DFT results

## PbTiO3 (space group P21/m, monoclinic)
r²SCAN results
mean Ti–neighbor distance (5 nearest neighbors): 1.910 Å